Calculated properties

We ran LDA on the (0001) surface plane of V-Ru compound VRu3 in P63/mmc (8.4 Å film) (remark: doubtful: it includes the strain energy of another functional's geometry) and found that its E_surf is 2.68 J/m². We ran PET-OMat-S (machine-learned potential) on the (001) surface plane of tantalum tungsten oxide Ta2WO6 in P42/mnm (8.5 Å film) and found that its E_surf is 1.62 J/m². When the (11-20) surface plane of scandium niobium nitride ScNbN2 in P63/mmc (7.6 Å film) is calculated with MACE-MPA-0 (machine-learned potential), the E_surf is 2.36 J/m². We ran r²SCAN on the S2SeZn3 (11-20) surface in P3m1 (5.8 Å film) and found that its E_surf is 0.52 J/m².